First-principles data

According to PBEsol, trigonal BaV2F6 (P-31m, trigonal) (remark: not the ground state) has an E_f of -2.87 eV/atom.

According to r2SCAN, a neutral F vacancy (6-fold site) in LaF2I (R-3m) (32-atom cell) has a net magnetic moment of the simulation cell (spin only) of 1 Bohr magnetons and a maximum local spin moment of 0.095 Bohr magnetons.

According to GAM, a neutral Sb vacancy in KInSbH (R3m) (52-atom cell, from the pure elements) (remark: doubtful: it includes the strain energy of another functional's geometry) has an energy of formation of 1.51 eV.

According to N12, monoclinic ZrCl2I2 (P2/c, monoclinic) has a calculated maximum gap around the Fermi energy of 2.077 eV and a calculated energy gap between occupied and unoccupied states of 2.077 eV.

According to PBEsol, hexagonal Sr2Ag3In6 (P-62m, hexagonal) has a bulk modulus of 52 GPa.

According to PBEsol, tetragonal NaMg2AlS4 (I-42m, tetragonal) has a bulk modulus of 45 GPa.

At the HSE06 level, a neutral Ga vacancy in Ti6Ga2N (P4/mmm) (36-atom cell, from the pure elements) (remark: doubtful: it includes the strain energy of another functional's geometry) shows an energy of formation of 3.47 eV.

At the LDA level, P substituting for Se in CaCu2Sb2O4Se2 (P-1) (1 in 8) shows an electronic DOS in a window of about ±0.4 eV centered on the Fermi energy of 0.356 states/eV per atom.